1. ScBiAl2O6 (R3), Ge substituting for Bi, 1 in 4: r2SCAN meta-GGA total spin moment ms of the cell 0.999 μ_B, highest spin moment of any atom 0.322 μ_B
2. tetragonal BaNiS2 (No. 129), Al incorporated on the Ni sublattice, Al doping level: 12.5%: DFT (PBEsol) (remark: doubtful) total spin moment ms of the cell 0.931 μ_B, highest spin moment of any atom 0.166 μ_B
3. P-AuBr, Pt incorporated on the Au sublattice, 1 in every 16 substituted: r2SCAN meta-GGA (remark: doubtful) total spin moment ms of the cell 0.333 μ_B, highest spin moment of any atom 0.131 μ_B
4. ZnTe (F-43m), neutral Zn-on-Te antisite, 32-atom cell: DFT-LDA (remark: doubtful: a missing or small moment may come from starting with too little spin, or none) total spin moment ms of the cell 0.000 μ_B, highest spin moment of any atom 0.000 μ_B
5. trigonal ordered In0.25Ga0.75Se (No. 156), neutral Ga-on-Se antisite defect (site 3 of 4), supercell size: 32 atoms: PBE+D3(BJ) (remark: doubtful: the moment doesn't fit the electron count, so bands are partly filled on this k-mesh) total spin moment ms of the cell 0.778 μ_B, highest spin moment of any atom 0.096 μ_B
6. wurtzite AlP, neutral Al vacancy, supercell size: 36 atoms: mBJ (remark: doubtful) total spin moment ms of the cell 3 μ_B
7. Sr2Zr7O16 (R-3), neutral H interstitial, 25-atom cell: DFT (PBEsol) total spin moment ms of the cell 1.001 μ_B, highest spin moment of any atom 0.118 μ_B
8. monoclinic ZnWO4 (No. 13), N incorporated on the O sublattice (3-fold site), N doping level: 12.5%: r2SCAN+D3(BJ)-ATM total spin moment ms of the cell 1 μ_B, highest spin moment of any atom 0.628 μ_B